wurtzite GaN (P63mc), Cd on Ga's site next to Cd on Ga's site, charge +1, spin 3/2, about C1 symmetry, nucleus: Ga with 4 N at 1.94 Å, 3.86 Å from the atom with the most spin / PBEsol on HSE06 geometries / ⁶⁹Ga quadrupolar coupling constant C_Q 6.39 MHz / net unpaired spin inside the atomic Voronoi polyhedron 0.001 electrons
monoclinic Ga2O3, (V_O + Zn_Ga) complex, charge 0, spin 1/2, on the O site with 3 Ga at a mean 1.91 Å and the Ga site with 6 O at a mean 2.00 Å, about C1 symmetry, nucleus: Ga with 3 O at 1.84 to 1.88 Å, with the most spin / HSE06 hybrid DFT (remark: this charge is never the stable one) / ⁶⁹Ga quadrupolar coupling constant C_Q 18.1 MHz / quadrupolar asymmetry parameter η_Q 0.60 / net unpaired spin inside the atomic Voronoi polyhedron 0.473 electrons / s-orbital spin population in the atom's PAW sphere 0.128 electrons / integrated p spin density inside the atomic PAW sphere 0.122 electrons / integrated d spin density inside the atomic PAW sphere 0.006 electrons